{"formula": "TaSbO5", "sg": "C2/c", "xc": "r²SCAN+rVV10", "maximum acousto-optic figure of merit M2 for longitudinal waves [10⁻¹⁵ s³/kg]": 2.46, "Brillouin figure (n⁷p²/ρv)_max [10⁻⁹ m² s/kg]": 110, "pressure coefficient of the mean refractive index [10⁻³ per GPa]": -2.44, "stress-optical constant C_max [per TPa]": 5.82}
{"formula": "tetragonal In2SnSe", "sg": "I-42d", "xc": "HSE", "valence band complexity factor Nv*K* from HSE06": 1.7, "mh* in the lightest direction (HSE06) [m_e]": 0.56, "maximum effective mass of holes over all directions with the HSE06 hybrid functional [m_e]": 0.63, "smallest HSE06 direct gap between the top two valence bands near the band edge [eV]": 0.05, "assured hole Fermi surface complexity factor (HSE06)": 1.7, "assured m*_DOS,h (HSE06) [m_e]": 0.86}
{"formula": "tetragonal YTaO4", "sg": "I41/amd", "xc": "DD-r²SCANH with spin-orbit coupling", "excess of the smallest direct bandgap over the fundamental bandgap at the DD-r2SCANH level [eV]": 0.00}
{"formula": "tetragonal ordered Mg0.5Hg0.5GeP2", "sg": "I-4", "xc": "r²SCAN", "V/N [Å³/atom]": 22.2}
{"formula": "MgNi2O4", "sg": "I41/amd", "xc": "r²SCAN+U", "largest local moment [Bohr magnetons]": 0.98, "magnetization [T]": 0.33, "energetic preference for ferromagnetism over the lowest-lying alternative ordering [meV per magnetic atom]": 4}
{"formula": "orthorhombic Mn2Pt5Ge", "sg": "Pbam", "xc": "r²SCAN+rVV10", "largest local moment [Bohr magnetons]": 4.13, "magnetization [T]": 0.00, "modulus of the electron spin polarization P(EF) [%]": 0.00, "energetic preference for ferromagnetism over the lowest-lying alternative ordering [meV per magnetic atom]": -45}
{"formula": "tetragonal Hf3Tc2In", "sg": "P4/mmm", "xc": "r²SCAN", "mass per unit volume [g/cm³]": 12.50, "decomposition energy ΔEd (compound minus competing phases) [meV atom⁻¹]": -26, "density of states at the Fermi energy [per eV per atom]": 0.45}
{"formula": "hexagonal Sc6FeSb2 (10-10) surface", "sg": "P-62m", "xc": "r²SCAN", "surface energy [J/m²]": 1.06}